Calculated properties

At the LAK ΔSCF on r²SCAN geometries level, amorphous Ga-Zn oxide (Ga:Zn = 1:2) (defect-free) (remark: such values missed their lab check; a learned potential made the glass) shows a change in the mean O 1s − Zn 2p binding-energy difference relative to crystalline ZnO, highest of 7 quenched samples of -0.06 eV and a run-to-run scatter (1σ, 7 melt-quench runs) of the change in average ΔEB(O 1s − Zn 2p) of 0.1 eV.